Computed values

* α-cristobalite SiO2(101) with 4.9 single silanols per nm², reaction O-SiH3* + AcOH → O-SiH2(OAc)* + H2 (co-reactant's ligand exchange; following O-H* + SiH3(NiPr2) → O-SiH3* + HNiPr2; the grafted Si is bonded to one O of the surface), 1.63 nm² cell: r²SCAN+rVV10 (remark: not checked against measurements) reactant E_ad (negative for exothermic adsorption) -0.87 eV, E(separated products) − E(separated reactants) -1.17 eV, overall reaction energy at the most favourable site found (isolated reactants → isolated products) -1.41 eV, ΔE (separated reactants → adsorbed products, before desorption) -1.20 eV, volatile by-product desorption energy 0.03 eV